Ca₃Ru₂Au in P4/mmm, tetragonal by hybrid DFT (HSE06) -> computed bandgap energy 0.00 eV